Calculations on the aqueous cleavage of the Si-N bond of Si(NH2)2(OH)-NH2 (a cluster model of silicon nitride) by H2F3⁻ (3 further explicit waters, etchant at 1 mol/L, associative path) with PBE0-D3(BJ)/SMD//B3LYP-D4 (remark: this method missed its lab check) yield a reactant-complex free energy at 25 °C, referenced to the free reactants of -6.8 kJ/mol, a ΔG of TS1 for Si-F bond formation at 25 °C with respect to the separate reactants of 16.1 kJ/mol, a G(first intermediate, adduct) − G(separated reactants) at 25 °C of -42.3 kJ/mol, a Gibbs energy ΔG of the 2nd intermediate (addition complex) relative to the infinitely separated reactants at 25 °C of -38.4 kJ/mol, a Gibbs energy of the Si–N cleavage transition state (TS2) at 25 °C measured from the reactants at infinite separation of -23.9 kJ/mol and a ΔG of the product complex vs. separated reactants (25 °C) of -90.9 kJ/mol.
With LC-ωPBE-D3(BJ)/SMD//B3LYP-D4, we obtain for the reaction Ge(GeH3)(OH)F-GeH3 + H2O (Ge-Ge cleavage, aqueous, Ge cluster model) (pure water, 3 explicit water molecules added, via the associative pathway) (remark: this method missed its lab check) a reactant-complex free energy at 25 °C, referenced to the free reactants of 16.3 kJ/mol, a G(first intermediate, adduct) − G(separated reactants) at 25 °C of 71.2 kJ/mol, a ΔG(TS2, Ge–Ge cleavage) vs. separated reactants at 25 °C of 151.8 kJ/mol, a Gibbs free energy of the second intermediate (bond cleaved, new group on the central atom) relative to the separated reactants at 25 °C of 146.4 kJ/mol and a ΔG of the product complex vs. separated reactants (25 °C) of 10.3 kJ/mol.
With ωB97M-V/C-PCM//B3LYP-D4, we obtain for acidic In–O hydrolysis (cluster: InCl2(H2O)-OIn(OH)2(H2O), model for: In2O3, etchant: aq. H3O⁺) (1 M etchant, +3 explicit H2O, hydrolytic cleavage) (remark: this method missed its lab check; includes the metal's uptake of water; the metal may hold too few waters; forms with a further bridge, which can be much lower, were left out) a reactant-complex free energy at 25 °C, referenced to the free reactants of -113.4 kJ/mol, a G(TS) − ΣG(isolated reactants) for In–O bond cleavage at 25 °C of -69.8 kJ/mol and a ΔG of the product complex vs. separated reactants (25 °C) of -55.0 kJ/mol.
Calculations on Si-O cleavage by aqueous HO2⁻ (O-O bond preserved) in a Si(OSiH3)2(OH)-OH cluster representing SiO2 (associative pathway, 3 additional explicit waters, etchant concentration 1 mol/L) with ωB97M-V/SMD//B3LYP-D4 (remark: this method missed its lab check) yield a reactant-complex free energy at 25 °C, referenced to the free reactants of -17.8 kJ/mol, a ΔG of TS1 for Si-O bond formation at 25 °C with respect to the separate reactants of 28.7 kJ/mol, a G(first intermediate, adduct) − G(separated reactants) at 25 °C of 4.0 kJ/mol, a Gibbs energy ΔG of the 2nd intermediate (addition complex) relative to the infinitely separated reactants at 25 °C of 44.1 kJ/mol, a ΔG(separated reactants → Si-O cleavage TS3) at 25 °C of 48.9 kJ/mol and a ΔG of the product complex vs. separated reactants (25 °C) of -3.9 kJ/mol.
Calculations on wet-etch acid hydrolysis of the Si-O bond of Si(C6H5)(OH)2-OSiH3 by H3O⁺ in water (cluster model of a low-κ film or silane monolayer) (associative pathway, 3 additional explicit waters, etchant concentration 1 mol/L) with ωB97M-V/C-PCM//B3LYP-D4 (remark: this method missed its lab check; probably too high, as the hydronium must stay beside the bond) yield a reactant-complex free energy at 25 °C, referenced to the free reactants of 34.1 kJ/mol, a Gibbs free energy of the first transition state (Si-O bond formation and H transfer) relative to the separated reactants at 25 °C of 82.3 kJ/mol, a Gibbs free energy of the intermediate (adduct) relative to the separated reactants at 25 °C of 77.5 kJ/mol, a free-energy change from the separated reactants to the second transition state (Si–O bond scission accompanied by hydrogen transfer) at 25 °C of 78.2 kJ/mol and a ΔG of the product complex vs. separated reactants (25 °C) of 55.0 kJ/mol.
With ωB97M-V/C-PCM//B3LYP-D4, we obtain for the aqueous cleavage of the Sn-O bond of Sn(OH)3-OIn(OH)2(H2O) (a cluster model of an oxide of In, Ga, Zn or Sn, such as IGZO or ITO) by H2O2 (keeping its O-O bond) (3 additional explicit water molecules, 1 M etchant, pathway in which the metal first binds the incoming group) (remark: this method missed its lab check; includes the metal's uptake of water; the metal may hold too few waters; forms with a further bridge, which can be much lower, were left out) a reactant-complex free energy at 25 °C, referenced to the free reactants of -100.8 kJ/mol, a Gibbs free energy of the first transition state (Sn-O bond formation and H transfer) relative to the separated reactants at 25 °C of -89.2 kJ/mol, a Gibbs energy with respect to the infinitely separated reactants of the intermediate with the bond intact and a new group other than water coordinated to the metal at 25 °C of -111.2 kJ/mol, a Gibbs energy of the Sn–O cleavage transition state (TS2) at 25 °C measured from the reactants at infinite separation of -57.4 kJ/mol and a ΔG of the product complex vs. separated reactants (25 °C) of -73.0 kJ/mol.
With LC-ωPBE-D3(BJ)/SMD//B3LYP-D4, we obtain for H3PO4-induced Ti–O bond scission in Ti(OSiH3)2(OH)-OSiH3 (a cluster representing titanium silicate) in water (3 additional explicit water molecules, 1 M etchant, pathway in which the metal first binds the incoming group) (remark: this method missed its lab check; includes the metal's uptake of water; the metal may hold too few waters; forms with a further bridge, which can be much lower, were left out) a reactant-complex free energy at 25 °C, referenced to the free reactants of 0.3 kJ/mol, a ΔG of TS1 for Ti-O bond formation at 25 °C with respect to the separate reactants of 27.1 kJ/mol, a ΔG(INT1) at 25 °C relative to separated reactants (scissile bond intact, incoming non-water ligand coordinated to the metal) of -25.8 kJ/mol, a G_rel of intermediate 2 after coordination of a new non-water ligand to the metal and before bond cleavage (25 °C, reference: separated reactants) of -6.4 kJ/mol and a ΔG of the product complex vs. separated reactants (25 °C) of 0.3 kJ/mol.
Calculations on acidic Si–O hydrolysis (cluster: Si(OH)F2-OSiH3, model for: SiO2, etchant: aq. H3O⁺) (with 1 more explicit water and 1 M etchant, adduct-forming associative path) with ωB97M-V/SMD//B3LYP-D4 (remark: this method missed its lab check; with so few waters the separated reactants lie too high, so the etchant seems too reactive) yield a reactant-complex free energy at 25 °C, referenced to the free reactants of 30.2 kJ/mol, a ΔG of TS1 for Si-O bond formation at 25 °C with respect to the separate reactants of 60.3 kJ/mol, a G(first intermediate, adduct) − G(separated reactants) at 25 °C of 57.3 kJ/mol, a Gibbs free energy of the second transition state (H transfer) relative to the separated reactants at 25 °C of 102.1 kJ/mol, a Gibbs energy ΔG of the 2nd intermediate (addition complex) relative to the infinitely separated reactants at 25 °C of 81.9 kJ/mol and a relative Gibbs energy of TS3 (Si-O scission and H transfer, 25 °C, separated reactants = 0) of 82.0 kJ/mol.
With PBE0-D3(BJ)/SMD//B3LYP-D4, we obtain for HF2⁻(aq) with NH4⁺(aq) cleaving the Si-Si bond of Si(OH)-Si at a corner of a ten-atom silicon cluster capped with H modelling a (111) surface (associative reaction path, 1 M etchant as a preformed complex, 3 added explicit waters) (remark: this method missed its lab check) a reactant-complex free energy at 25 °C, referenced to the free reactants of 10.3 kJ/mol, a ΔG of TS1 for Si-F bond formation at 25 °C with respect to the separate reactants of 58.5 kJ/mol, a G(first intermediate, adduct) − G(separated reactants) at 25 °C of 47.6 kJ/mol, a Gibbs free energy of the second intermediate (bond cleaved, new group on the central atom) relative to the separated reactants at 25 °C of 59.6 kJ/mol, a free energy at 25 °C of the third activated complex (2 hydrogen transfers) with the separated reactants taken as zero of 75.1 kJ/mol and a ΔG of the product complex vs. separated reactants (25 °C) of -41.0 kJ/mol.
With DLPNO-CCSD(T)/CBS//B3LYP-D4 plus ωB97M-V/SMD solvation, we obtain for the hydrolytic cleavage by H3O⁺(aq) of the Si–O bond in Si(OH)3-OH (associative pathway, 4 additional explicit waters, etchant concentration 1 mol/L) (remark: this method missed its lab check; probably too high, as the hydronium must stay beside the bond) a reactant-complex free energy at 25 °C, referenced to the free reactants of 31.4 kJ/mol, a Gibbs free energy of the intermediate (adduct) relative to the separated reactants at 25 °C of 67.8 kJ/mol, a free energy of the second transition state (Si–O bond breaking and 2 hydrogen transfers) with respect to the isolated reactants at 25 °C of 75.8 kJ/mol and a ΔG of the product complex vs. separated reactants (25 °C) of 23.1 kJ/mol.
With LC-ωPBE-D3(BJ)/SMD//B3LYP-D4, we obtain for OH⁻-mediated Si–O bond scission in aqueous SiF3-OHf(OH)3 (a molecular model of hafnium silicate) (associative pathway, 3 additional explicit waters, etchant concentration 1 mol/L) (remark: this method missed its lab check; includes the metal's uptake of water; the metal may hold too few waters; forms with a further bridge, which can be much lower, were left out) a reactant-complex free energy at 25 °C, referenced to the free reactants of -81.7 kJ/mol, a Gibbs free energy of the first transition state (Si-O bond formation and H transfer) relative to the separated reactants at 25 °C of -63.0 kJ/mol, a G(first intermediate, adduct) − G(separated reactants) at 25 °C of -99.4 kJ/mol, a ΔG‡ of TS2 (2 H transfers) measured from the separated reactants at 25 °C of -59.6 kJ/mol, a Gibbs energy ΔG of the 2nd intermediate (addition complex) relative to the infinitely separated reactants at 25 °C of -81.4 kJ/mol and a Gibbs free energy of TS3 (Si–O bond formation with H transfer) relative to the separated reactants at 25 °C of -60.2 kJ/mol.
With LC-ωPBE-D3(BJ)/SMD//B3LYP-D4, we obtain for the wet-etch reaction in which aqueous HF2⁻ breaks the Si-Si bond of silicon modeled as a SiH(SiH3)2-SiH3 cluster (associative pathway, 2 additional explicit waters, etchant concentration 1 mol/L) (remark: this method missed its lab check) a reactant-complex free energy at 25 °C, referenced to the free reactants of 30.3 kJ/mol, a ΔG of TS1 for Si-F bond formation at 25 °C with respect to the separate reactants of 78.3 kJ/mol, a G(first intermediate, adduct) − G(separated reactants) at 25 °C of 75.8 kJ/mol, a ΔG(TS2, Si–Si cleavage) vs. separated reactants at 25 °C of 120.7 kJ/mol, a Gibbs free energy of the second intermediate (bond cleaved, new group on the central atom) relative to the separated reactants at 25 °C of 119.0 kJ/mol and a TS3 free energy referenced to the free reactants (H transfer, 25 °C) of 118.4 kJ/mol.
With LC-ωPBE-D3(BJ)/SMD//B3LYP-D4, we obtain for the aqueous oxidation of the Si-P bond of SiH2(OH)-PH2 (a cluster model of phosphorus-doped silicon) by ClO⁻ (with 3 extra water molecules treated explicitly, 1 mol L⁻¹ etchant, oxidation via a multistep mechanism) (remark: this method missed its lab check) a reactant-complex free energy at 25 °C, referenced to the free reactants of 16.5 kJ/mol, a ΔG of TS1 for Si-O bond formation at 25 °C with respect to the separate reactants of 39.3 kJ/mol, a Gibbs free energy of the intermediate (adduct) relative to the separated reactants at 25 °C of 28.1 kJ/mol, a free energy of the second transition state with respect to the isolated reactants, P–O bond making, Si–P bond breaking and O–Cl bond breaking, 25 °C of 66.3 kJ/mol and a ΔG of the product complex vs. separated reactants (25 °C) of -380.2 kJ/mol.
Calculations on the aqueous cleavage of the Si-O bond of Si(OSiH3)(OH)F-OSiH3 (a cluster model of SiO2) by OH⁻ with N(CH3)4⁺ (3 further explicit waters, etchant at 1 mol/L, its parts already together, associative path) with LC-ωPBE-D3(BJ)/SMD//B3LYP-D4 (remark: this method missed its lab check) yield a reactant-complex free energy at 25 °C, referenced to the free reactants of -34.2 kJ/mol, a relative Gibbs free energy of TS1 (Si-O bond forming and 2 H transfers, 25 °C, separated reactants set to zero) of 28.4 kJ/mol, a Gibbs free energy of the intermediate (adduct) relative to the separated reactants at 25 °C of -27.5 kJ/mol, a Gibbs energy of the Si–O cleavage transition state (TS2) at 25 °C measured from the reactants at infinite separation of 6.3 kJ/mol and a ΔG of the product complex vs. separated reactants (25 °C) of -30.3 kJ/mol.
Calculations on the aqueous cleavage of the Mo-N bond of MoO2(OH)-NHMoO2OH (a cluster model of the oxidised surface of a nitride of Mo) by water (3 further explicit waters, in pure water, hydrolysis) with PBE0-D3(BJ)/SMD//B3LYP-D4 (remark: this method missed its lab check; includes the metal's uptake of water; the metal may hold too few waters; forms with a further bridge, which can be much lower, were left out) yield a reactant-complex free energy at 25 °C, referenced to the free reactants of -13.2 kJ/mol, a G(TS) − ΣG(isolated reactants) for Mo–N bond cleavage at 25 °C of -10.8 kJ/mol and a ΔG of the product complex vs. separated reactants (25 °C) of -74.7 kJ/mol.
With ωB97M-V/C-PCM//B3LYP-D4, we obtain for acidic Mo–O hydrolysis (cluster: MoO2(OH)-OMoO2OH, model for: MoO3, etchant: aq. H3O⁺) (no additional explicit H2O molecules, 1 mol/L etchant, hydrolytic route) (remark: this method missed its lab check; includes the metal's uptake of water; the metal may hold too few waters; with so few waters the separated reactants lie too high, so the etchant seems too reactive; forms with a further bridge, which can be much lower, were left out) a reactant-complex free energy at 25 °C, referenced to the free reactants of 15.1 kJ/mol and a ΔG of the product complex vs. separated reactants (25 °C) of 79.5 kJ/mol.
With ωB97M-V/SMD//B3LYP-D4, we obtain for Ge-Si bond oxidation in SiGe (modeled as a Ge(SiH3)(OH)F-SiH3 cluster) by peracetic acid (PAA) in aqueous solution (with 3 extra water molecules treated explicitly, 1 mol L⁻¹ etchant, oxidation via a multistep mechanism) (remark: this method missed its lab check) a reactant-complex free energy at 25 °C, referenced to the free reactants of 15.6 kJ/mol, a relative Gibbs free energy of TS1 (Si-O bond forming and 3 H transfers, 25 °C, separated reactants set to zero) of 68.3 kJ/mol, a Gibbs free energy of the intermediate (bond intact) relative to the separated reactants at 25 °C of 42.1 kJ/mol, a Gibbs energy of the second transition state relative to the separated reactants (Ge-O forms, Ge-Si breaks, O-O breaks and 2 H transfers, 25 °C) of 68.6 kJ/mol and a ΔG of the product complex vs. separated reactants (25 °C) of -448.9 kJ/mol.
With r2SCAN-D4/SMD//B3LYP-D4, we obtain for Si-Si bond scission by HF2⁻(aq) at the SiH2-SiH2 unit of cyclo-SiH2(SiH2)5 (a molecular model of a-Si) (associative pathway, 3 additional explicit waters, etchant concentration 1 mol/L) (remark: this method missed its lab check) a reactant-complex free energy at 25 °C, referenced to the free reactants of 27.7 kJ/mol, a relative Gibbs free energy of TS1 (Si-F bond forming and 2 H transfers, 25 °C, separated reactants set to zero) of 65.0 kJ/mol, a G(first intermediate, adduct) − G(separated reactants) at 25 °C of 55.5 kJ/mol, a Gibbs free energy of the second intermediate (bond cleaved, new group on the central atom) relative to the separated reactants at 25 °C of 90.5 kJ/mol, a free energy at 25 °C of the third activated complex (2 hydrogen transfers) with the separated reactants taken as zero of 95.1 kJ/mol and a ΔG of the product complex vs. separated reactants (25 °C) of -42.6 kJ/mol.
Calculations on the aqueous cleavage of the Si-N bond of Si(NH2)2(OH)-N(SiH3)2 (a cluster model of silicon nitride) by HF with H3PO4 (3 further explicit waters, etchant at 1 mol/L, its parts already together, associative path) with ωB97M-V/C-PCM//B3LYP-D4 (remark: this method missed its lab check) yield a reactant-complex free energy at 25 °C, referenced to the free reactants of 15.9 kJ/mol, a G(first intermediate, adduct) − G(separated reactants) at 25 °C of -18.0 kJ/mol, a ΔG‡ of TS2 (2 H transfers) measured from the separated reactants at 25 °C of 7.1 kJ/mol, a Gibbs energy ΔG of the 2nd intermediate (addition complex) relative to the infinitely separated reactants at 25 °C of -51.9 kJ/mol, a free energy of TS3 with respect to the isolated reactants at 25 °C for Si–F bond formation with 2 hydrogen transfers of 6.5 kJ/mol and a Gibbs free energy of the third intermediate (adduct) relative to the separated reactants at 25 °C of -85.5 kJ/mol.
Calculations on Si-N cleavage by aqueous HF/H3PO4 in a Si(CH3)(OH)2-NHSiH3 cluster representing SiCN (associative reaction path, 1 M etchant as a preformed complex, 3 added explicit waters) with r2SCAN-D4/SMD//B3LYP-D4 (remark: this method missed its lab check) yield a reactant-complex free energy at 25 °C, referenced to the free reactants of 3.7 kJ/mol, a Gibbs free energy of the first transition state (Si-F bond formation and H transfer) relative to the separated reactants at 25 °C of 27.2 kJ/mol, a Gibbs free energy of the intermediate (adduct) relative to the separated reactants at 25 °C of -9.1 kJ/mol, a Gibbs energy of the Si–N cleavage transition state (TS2) at 25 °C measured from the reactants at infinite separation of -6.3 kJ/mol and a ΔG of the product complex vs. separated reactants (25 °C) of -60.0 kJ/mol.
Calculations on the rupture of the Si–N bond of Si(OH)F2-NHSiH3 (a molecular model of silicon nitride) by the HF2⁻ anion together with the NH4⁺ cation in water (associative reaction path, 1 M etchant as a preformed complex, 3 added explicit waters) with ωB97M-V/C-PCM//B3LYP-D4 (remark: this method missed its lab check) yield a reactant-complex free energy at 25 °C, referenced to the free reactants of 15.2 kJ/mol, a ΔG of TS1 for Si-F bond formation at 25 °C with respect to the separate reactants of 30.6 kJ/mol, a G(first intermediate, adduct) − G(separated reactants) at 25 °C of 6.3 kJ/mol, a ΔG‡ of TS2 (2 H transfers) measured from the separated reactants at 25 °C of 26.4 kJ/mol, a Gibbs energy ΔG of the 2nd intermediate (addition complex) relative to the infinitely separated reactants at 25 °C of -3.7 kJ/mol and a TS3 free energy referenced to the free reactants (Si-O bond making, 25 °C) of 18.8 kJ/mol.
Calculations on Si(OH)3–CH3 + F⁻(aq) (Si–C cleavage, low-k OSG cluster model) (with 1 more explicit water and 1 M etchant, adduct-forming associative path) with ωB97M-V/SMD//B3LYP-D4 (remark: this method missed its lab check; with so few waters the separated reactants lie too high, so the etchant seems too reactive) yield a reactant-complex free energy at 25 °C, referenced to the free reactants of -10.3 kJ/mol, a ΔG of TS1 for Si-F bond formation at 25 °C with respect to the separate reactants of 14.2 kJ/mol, a Gibbs free energy of the intermediate (adduct) relative to the separated reactants at 25 °C of 8.6 kJ/mol, a ΔG(25 °C) for separated reactants → TS2 (2 H transfers accompanying Si–C cleavage) of 124.6 kJ/mol and a ΔG of the product complex vs. separated reactants (25 °C) of -95.9 kJ/mol.
With ωB97M-V/C-PCM//B3LYP-D4, we obtain for the aqueous cleavage of the Si-O bond of Si(OH)F2-OSiH3 (a cluster model of SiO2) by two HF (3 further explicit waters, etchant at 1 mol/L, its parts already together, associative path) (remark: this method missed its lab check) a reactant-complex free energy at 25 °C, referenced to the free reactants of 30.6 kJ/mol.
With ωB97M-V/C-PCM//B3LYP-D4, we obtain for the Cd-S bond-breaking step in wet etching of CdS (modeled by the Cd(OH)(H2O)2-SH cluster) by liquid water (hydrolytic cleavage in neat water with 3 additional explicit waters) (remark: this method missed its lab check; includes the metal's uptake of water; the metal may hold too few waters) a reactant-complex free energy at 25 °C, referenced to the free reactants of -20.0 kJ/mol, a G(TS) − ΣG(isolated reactants) for Cd–S bond cleavage at 25 °C of 46.5 kJ/mol and a ΔG of the product complex vs. separated reactants (25 °C) of 46.5 kJ/mol.